According to GFN1-xTB (tight binding), Ag7Cu in P4/mmm (biaxial ε∥ = -1%, (110) plane) has a strain energy Es of 1.069 meV per atom and a mean in-plane stress σ∥ (positive = tensile) of -0.954 GPa.
According to r²SCAN+SOC, M-Nb2O5 in I4/mmm (+1% uniaxial strain along [110]) has a strain energy Es of 1.220 meV per atom and a tension-positive uniaxial stress of 2.674 GPa.
According to PET-MAD-S 1.6 (machine-learned potential), Na5H4F in R-3m (biaxial ε∥ = -1%, (0001) plane) has a strain energy Es of 0.523 meV per atom and a mean in-plane stress σ∥ (positive = tensile) of -0.645 GPa.
According to DFT-PBEsol, KMgBiI6 in P312 (biaxial ε∥ = +0.5%, (0001) plane) has a strain energy Es of 0.157 meV per atom and a mean in-plane stress σ∥ (positive = tensile) of 0.123 GPa.
At the PET-OMat-S (machine-learned potential) level, HfMnAu6 in C2/m (+1.2% uniaxial deformation along [010]) shows a strain energy Es of 0.489 meV per atom and a tension-positive uniaxial stress of 0.782 GPa.
At the SevenNet-l3i5 (machine-learned potential) level, Zr8Cu2FeNi in P422 ([001]–[110] shear strain: +5.4%) shows a strain energy Es of 2.800 meV per atom and a shear stress σs of 0.891 GPa.
At the PET-OMAD-S (machine-learned potential) level, ordered TlBr0.8I0.2 in C2/m (biaxial ε∥ = +3%, (001) plane) shows a strain energy Es of 3.932 meV per atom and a mean in-plane stress σ∥ (positive = tensile) of 0.611 GPa.
At the CHGNet 0.3.0+D3(BJ) (machine-learned potential) level, 4H-GaSe ([1-100]–[11-20] shear strain: +3%) shows a strain energy Es of 0.625 meV per atom and a shear stress σs of 0.382 GPa.